Simulation summary

At the DFT-PBEsol level, the (100) surface of Mg$_2$Ge$_3$O$_8$ (C2/m, No. 12) (14.6 Å thick layer) shows a surface energy of 0.85 J/m2.
At the DFT (LDA) level, the (100) surface of B3As2Sb (Imm2) (3.5 Å film) shows a mean distance to the nearest neighbour of 1.999 Å, a distance between the film's outermost nuclei of 2.436 Å and a shortest distance between two atoms of 1.955 Å.
At the PET-MAD-S 1.6 (machine-learned potential) level, the (110) surface of Li$_4$NH (I4$_1$/a, No. 88) (3.4 Å thick layer) shows a surface energy of 0.80 J/m2.
At the PET-OMat-S (machine-learned potential) level, Pb replacing Ti (site 2 of 4) in Ti$_6$CN$_5$ (P2/m, No. 10) (1 out of 12) shows a substitution energy of 8.83 eV.
At the DFT-r2SCAN level, the (11-20) surface of PbSnSSe (P3m1) (6.2 Å film) shows a calculated band gap of 0.91 eV.
According to DFT-r2SCAN, Hg replacing In (site 1 of 2) in AlIn$_3$P$_2$As$_2$ (Pmm2, No. 25) (x_Hg = 16.7%) has a lattice constant a of 4.125 Å, a lattice constant b of 8.290 Å, a lattice constant c of 5.964 Å, a mean distance from the doped site to its 4 nearest neighbours of 2.592 Å and a change in volume per atom of -0.270 %.
At the DFT-PBE level, Nb$_2$C (P$\bar{3}$m1, No. 164) shows a lattice constant a of 3.135 Å, a lattice constant c of 4.987 Å, a density of 7.739 g/cm³, a mean distance to the nearest neighbour of 2.197 Å and a shortest distance between two atoms of 2.197 Å. Experimentally, it has a = 3.122, c = 4.964 Å (Mo2C type) and a density of 7.85 g/cm³ (Mo2C type, x-ray).
At the DFT-PBEsol level, the (010) surface of GaScY$_2$N$_4$ (Cm, No. 8) (6.5 Å thick layer) shows an ionization energy of 3.18 eV.
At the DFT-PBE level, neutral O in an interstitial position in hexagonal GeSb$_4$Te$_7$ (vs. pure elements, 36 atoms/cell) (remark: doubtful: it includes the strain energy of another functional's geometry) shows a formation energy of -0.12 eV.
At the DFT (LDA) level, N replacing O (4-fold site) in NbSrO$_3$ (C2/m, No. 12) (1 out of 18) shows a density of states within about 0.4 eV of the Fermi level of 0.226 states/eV per atom.
At the WC level, Al$_6$PtNi$_3$Ru$_2$ (Cm, No. 8) shows a density of states within about 0.4 eV of the Fermi level of 0.397 states/eV per atom.
According to vdW-DF-C09, AlGaO$_3$ (Cm, No. 8) has a formation energy of -2.61 eV/atom.
At the WC level, B replacing C in Mo$_2$C (Pbcn, No. 60) (x_B = 25%) shows a density of states within about 0.4 eV of the Fermi level of 0.541 states/eV per atom.
At the DFT-PBEsol level, a (001) film of CaBi2 (about 9 Å thick, with Sr for the outermost Ca) shows a work function of 3.20 eV.
According to vdW-DF-C09, a neutral Ir monovacancy in CuIr (P$\bar{6}$m2, No. 187) (Ir-rich case, periodic cell with 36 atoms) (remark: doubtful: it includes the strain energy of another functional's geometry) has a formation energy of 2.13 eV.
According to DFT-PBEsol, N replacing C in VTl$_2$CS (P$\bar{6}$m2, No. 187) (1 out of 7) has a lattice constant a of 3.457 Å, a lattice constant c of 9.349 Å, a mean distance from the doped site to its 3 nearest neighbours of 1.945 Å and a change in volume per atom of -0.225 %.